DFT results

Q: What does r2SCAN meta-GGA give for an extra Na atom in organosilicate glass (SiCOH) whose bridges are one-quarter CH<sub>2</sub> (charge: +1, configurational average over supercells) (remark: not checked against measurements; the glass is a bond-switching model)?
A: The barrier for 10 Å migration out of its deepest site is 0.69 eV.